Crystal  System  Theory  Remark  Isotropic Si-29 hyperfine coupling of the atom with the most spin (charge state -1) [MHz]
O vacancy in the near-interface region of SiO2 on polar-face 4H-SiC  1.7 Å into the amorphous SiO2 from interface 2, the C face, (000-1), of 4H-SiC against SiO2, at a site bonded to 2 Si  HSE06  one site in one model; this method missed its lab check  -1029.3